First-principles data

Crystal & Space group & System & Theory & Remark & Result \\
\hline
Mo$_4$Ta$_3$Ti & P4/mmm & neutral Mo-on-Ti antisite, calculated in a cell of 32 atoms & GGA-PBEsol & - & density of states within about 0.4 eV of the Fermi level 0.861 states/eV per atom \\
Al$_5$Mo & C2/c & Sn at the Mo position, 1-in-6 replacement & r²SCAN & - & density of states within about 0.4 eV of the Fermi level 0.343 states/eV per atom \\
Nb2WAlC2 & P3m1 & Cr substituting for W (3-fold site), 1 in 8 & r²SCAN & doubtful: the cells may differ in a second way, such as a distortion that only some of them made, so their differences needn't come from the stated change & density of states within about 0.4 eV of the Fermi level 0.399 states/eV per atom \\
SrRu2BGe2 & P4/mmm & Ba substituting for Sr, 1 in 4 & GGA-PBEsol & - & density of states within about 0.4 eV of the Fermi level 0.405 states/eV per atom \\
Nb2CuC & P63/mmc & - & SOGGA & - & density of states within about 0.4 eV of the Fermi level 0.674 states/eV per atom \\
ordered TaW$_{0.25}$Mo$_{0.75}$ & Pmmm & neutral Mo vacancy (site 2 of 2), calculated in a cell of 32 atoms & HSE03 & - & density of states within about 0.4 eV of the Fermi level 0.742 states/eV per atom \\
PtNb$_5$ & P$\bar{1}$ & - & r2SCAN+SOC & - & density of states within about 0.4 eV of the Fermi level 0.769 states/eV per atom \\
ordered Ta$_{0.5}$Nb$_{0.5}$Mo$_5$ & C2/m & - & HSE & - & density of states within about 0.4 eV of the Fermi level 0.425 states/eV per atom; energy of mixing from TaMo5 and NbMo5 in the P-3m1 structure -0.012 meV/atom \\
Ru$_2$CaBGe$_2$ & P4/mmm & - & HSE & - & density of states within about 0.4 eV of the Fermi level 0.261 states/eV per atom \\
InTi$_4$C$_2$P & P$\bar{6}$m2 & - & vdW-DF3-opt1 & - & density of states within about 0.4 eV of the Fermi level 0.507 states/eV per atom \\
Al$_4$Cu$_3$Ru & P4/mmm & neutral Cu vacancy (site 2 of 3), calculated in a cell of 32 atoms & r2SCAN+D3(BJ) & - & density of states within about 0.4 eV of the Fermi level 0.324 states/eV per atom \\
ZnLaC & C2/m & - & r²SCAN & - & density of states within about 0.4 eV of the Fermi level 0.663 states/eV per atom \\